Computed values

[r²SCAN] Al8P2As3Sb3 (Cm), neutral As vacancy (site 2 of 3), 32-atom cell: calculated energy gap between occupied and unoccupied states = 0.000 eV
[r²SCAN] InBiO4 (P2/c): calculated energy gap between occupied and unoccupied states = 0.239 eV
[ωB97X] CsCl-type KF, substitutional S impurity at the F site, 1 out of 16: calculated energy gap between occupied and unoccupied states = 5.565 eV, net μ_spin per cell = 1 Bohr magnetons, max. atomic spin moment ms = 0.532 Bohr magnetons
[HSE06] Na₂UF₆ (No. 147): calculated energy gap between occupied and unoccupied states = 3.571 eV, max. atomic spin moment ms = 1.673 Bohr magnetons
[optB88-vdW] In₂GaP₃ (No. 31), neutral native P interstitial, 24-atom supercell: calculated energy gap between occupied and unoccupied states = 0.000 eV
[SOGGA11] GaAl5N3P3 (P3m1): calculated energy gap between occupied and unoccupied states = 0.000 eV
[r2SCAN+rVV10] BC8 Si, substitutional Ga, 1 out of 64: calculated energy gap between occupied and unoccupied states = 0.000 eV
[DD-r2SCANH] Cs3CuF6 (P-1), neutral F vacancy (site 3 of 3), 30-atom cell: calculated energy gap between occupied and unoccupied states = 5.251 eV, net μ_spin per cell = 5 Bohr magnetons, max. atomic spin moment ms = 1.440 Bohr magnetons
[mTASK] zinc-blende ZnO, substitutional Pd impurity at the Zn site, 1 out of 16 (remark: doubtful: the cell's symmetry or starting geometry may have kept it from a lower structure): calculated energy gap between occupied and unoccupied states = 0.000 eV
[HSE06] chalcopyrite CuAlSe₂, substitutional Te impurity at the Al site, 10% Te substitution: calculated energy gap between occupied and unoccupied states = 0.909 eV, net μ_spin per cell = 1 Bohr magnetons, max. atomic spin moment ms = 0.276 Bohr magnetons
[GGA-PBEsol] LiLa₂FeO₆ (No. 148), substitutional Al impurity at the O site, 1 out of 24 (remark: not the ground state): calculated energy gap between occupied and unoccupied states = 0.000 eV
[HSE06] GdCuO₂ (No. 194), substitutional Eu impurity at the Gd site, 1 out of 8: calculated energy gap between occupied and unoccupied states = 2.153 eV, net μ_spin per cell = 55 Bohr magnetons, max. atomic spin moment ms = 6.838 Bohr magnetons